In experiments on Si0.5Ge0.5 (alloy, amorphous), the optical gap is 1.45 eV (film, hydrogenated a-Si,Ge:H, about 50 at.% Ge, glow discharge, Tauc plot). At the DFT (r2SCAN) level, zinc-blende Si₀.₅Ge₀.₅ (space group F4̄3m, #216) (+2% uniaxial strain parallel to [111]) shows a calculated band gap of 0.71 eV.